Simulation summary

compound  case  functional  remark  isotropic ⁶⁹Ga hyperfine coupling a [MHz]  axial ⁶⁹Ga hyperfine coupling b (A∥ = a + 2b) [MHz]
monoclinic gallia  pair made of a Cl-on-O substitution and a N-on-O substitution, charge +1, spin 1/2, on the O site with 3 Ga at a mean 1.91 Å and the O site with 3 Ga at a mean 1.87 Å, about C1 symmetry, nucleus: Ga with 3 O at 1.83 to 1.86 Å and 1 N at 1.89 Å, 1.89 Å from the atom with the most spin  r²SCAN on HSE06 geometries  the isotropic part lacks core polarization; in a test radical the isotropic part was over 25% off the all-electron value  -126  3.09
wurtzite gallium(III) nitride  interstitial Ir atom, charge 0, spin 1/2, about Cs symmetry, nucleus: Ga with 2 N at 1.85 to 1.88 Å and 1 Ir at 2.21 Å, 2.21 Å from the atom with the most spin  DD-PBE0 on HSE06 geometries  the isotropic part lacks core polarization  -41.2  1.02